Tl2ZnSiTe4 (I-42m) | r²SCAN+rVV10 | ΔEf: -0.34 eV atom⁻¹
RbBa3O2 (P2_1/m) | r2SCAN | shear modulus G: 3 GPa | E: 8 GPa
CaWN2 (P6_3/mmc) | HSE06 | theoretical energy band gap: 0.66 eV
LaAcO2Te (131) surface (Cmcm) | r²SCAN+rVV10 | surface formation energy: 0.82 J/m^2
RbAu3S2 (P-3m1) | r2SCAN | average volume per atom: 28.2 A^3/atom
CaScGe (Pnma) | r2SCAN | density: 3.58 g/cm³ | formation energy ΔEcp relative to the most competing phases: 79 meV/atom | cohesive energy Ec: 4.03 eV atom⁻¹ | electronic density of states at the Fermi level N(EF): 0.60 per eV per atom
ScMo2B6 (R-3m) | r2SCAN | shear modulus G: 236 GPa | E: 546 GPa
chalcopyrite BeSiN2 (I-42d) | r²SCAN, of the electrons alone, at long wavelengths | refractive index anisotropy (Δn): 0.009 | n: 2.070